Calculated properties

## Ba1 Ca1 O6 Sn2 [P4/mmm, tetragonal]
AM05 results
remark: doubtful
hole mass (harmonic mean over directions): 1.708 m_e

## La4 Lu1 O12 Sc3 [P-1, triclinic], +1.5% shear strain between [010] and [100]
mBJ results
hole mass (harmonic mean over directions): 1.797 m_e

## zinc metasilicate (ZnSiO<sub>3</sub>) [R32, rhombohedral], -1% uniaxial strain along [0001]
DFT (PBEsol) results
remark: doubtful
hole mass (harmonic mean over directions): 1.270 m_e

## Al2 La1 O6 Y1 [P-3m1, trigonal], on the lattice of YLuAl2O6
DFT (LDA) results
hole mass (harmonic mean over directions): 1.621 m_e

## C4 Hf1 Si3 [P3m1, trigonal]
GFN1-xTB (tight binding) results
remark: doubtful
hole mass (harmonic mean over directions): 3.569 m_e

## Al1 B5 N6 [R32, rhombohedral], +2% biaxial strain in the (0001) plane, other dimensions held
PBE+D3(BJ) results
hole mass (harmonic mean over directions): 1.028 m_e
energy relative to the unstrained cell: 22.34 meV/atom
mean in-plane stress, positive in tension: 18.01 GPa

## ordered WS<sub>1.75</sub>Se<sub>0.25</sub> [Pm, monoclinic], +1% uniaxial strain along [010], other dimensions held
GFN1-xTB (tight binding) results
hole mass (harmonic mean over directions): 0.664 m_e
energy relative to the unstrained cell: 1.059 meV/atom
uniaxial stress, positive in tension: 1.936 GPa

## Ge2 O8 Si1 Sn1 [Immm, orthorhombic]
DFT (r2SCAN) results
hole mass (harmonic mean over directions): 1.374 m_e
energy relative to the Cmmm order: 10.57 meV/atom

## Ba1 Hf2 O6 Sr1 [Amm2, orthorhombic]
PW91 results
remark: doubtful
hole mass (harmonic mean over directions): 1.207 m_e

## Ca1 Co2 Se4 [Fd-3m, cubic]
DFT (PBEsol) results
hole mass (harmonic mean over directions): 1.776 m_e
shear modulus (Hill average): 14.30 GPa
Young's modulus (Hill average): 40.52 GPa
elastic constant C11: 87.50 GPa
elastic constant C12: 77.54 GPa

## sarcopside-type Ni<sub>3</sub>P<sub>2</sub>O<sub>8</sub> [P2<sub>1</sub>/c, monoclinic], at 6 GPa
DFT (PBEsol) results
remark: doubtful
hole mass (harmonic mean over directions): 1.819 m_e

## As1 Be1 K4 P1 [R3m, rhombohedral]
RPBE+D3 results
remark: doubtful
hole mass (harmonic mean over directions): 2.866 m_e